Computed values

Q: What does PBEsol give for LaCoAl4Ge2 (lanthanum cobalt aluminum germanide) in R-3m?
A: The lowest zone-center optical phonon frequency (negative if imaginary) is 87.76 cm-1.

Q: What does PBEsol give for CsKBr2 in R-3m (at 3 GPa)?
A: The lowest zone-center optical phonon frequency (negative if imaginary) is 78.48 cm-1.

Q: What does PET-OMat-S (machine-learned potential) give for Pt2HfGe2 in I4/mmm (remark: doubtful: it relaxed to a cell whose proportions differ from the given one's by over 8%)?
A: The lowest zone-center optical phonon frequency (negative if imaginary) is -82.24 cm-1.

Task: estimate the PET-OMat-S (machine-learned potential) result for Cs2ThCl4IBr in Cm.
Answer: lowest zone-center optical phonon frequency (negative if imaginary) 17.57 cm-1

Task: estimate the PBEsol result for ZrPd3 in Pm-3m.
Answer: lowest zone-center optical phonon frequency (negative if imaginary) 143.3 cm-1

Q: What does SG4 give for CuScSe2 (copper scandium selenide) in I-42d?
A: The lowest zone-center optical phonon frequency (negative if imaginary) is 28.22 cm-1.

Q: What does r2SCAN give for m-LiMnO2 (remark: not the ground state)?
A: The lowest zone-center optical phonon frequency (negative if imaginary) is 124.8 cm-1.

Q: What does HSE06 give for the Ru-Cu-Al compound RuCuAl in Fmmm?
A: The lowest zone-center optical phonon frequency (negative if imaginary) is 91.87 cm-1.

Task: estimate the PBEsol result for CaRhO6Cl in P312.
Answer: lowest zone-center optical phonon frequency (negative if imaginary) 182.5 cm-1

Q: What does HSE06 give for the Sc-Pt-Li compound ScPtLi2 in P4/mmm (at 10 GPa)?
A: The lowest zone-center optical phonon frequency (negative if imaginary) is 103.0 cm-1.

Q: What does HSE06 give for the Mo-Cu compound MoCu2 in I4/mmm?
A: The lowest zone-center optical phonon frequency (negative if imaginary) is 150.7 cm-1.

Q: What does PBEsol give for Cu2HgBrCl2I in P1?
A: The lowest zone-center optical phonon frequency (negative if imaginary) is 29.07 cm-1.

Q: What does PBEsol+D3(BJ) give for BaMg3O4 (barium magnesium oxide) in Cmmm?
A: The lowest zone-center optical phonon frequency (negative if imaginary) is -58.16 cm-1.

Task: estimate the HSE06 result for TiRuFeGe in F-43m (+1.5% uniaxial strain along [001]).
Answer: lowest zone-center optical phonon frequency (negative if imaginary) 221.1 cm-1

Q: What does PET-OMat-S (machine-learned potential) give for Cu2CdSiS2Te2 in Fmm2?
A: The lowest zone-center optical phonon frequency (negative if imaginary) is 35.71 cm-1, the directionally averaged lattice thermal conductivity κL at 300 K is 1.725 W/m-K and the isotopically pure lattice thermal conductivity κ_pure at 300 K, averaged over x, y and z is 1.742 W/m-K.

Task: estimate the LDA result for SnAs2Te4 in R-3m.
Answer: lowest zone-center optical phonon frequency (negative if imaginary) 42.02 cm-1